DFT results

When LaCoAl5 (P4/mmm) is calculated with DFT-r2SCAN, the density of states within about 0.2 eV of the Fermi level is 0.256 states/eV per atom, the shear modulus (Hill average) is 68.33 GPa, the Young's modulus (Hill average) is 163.0 GPa, the elastic constant C11 is 187.5 GPa, the elastic constant C12 is 41.22 GPa and the elastic constant C13 is 35.86 GPa.
We ran DFT-PBEsol on GaAl₃As₂PSb (No. 8) and found that its lowest optical phonon at the zone centre (negative if imaginary) is 74.09 cm⁻¹.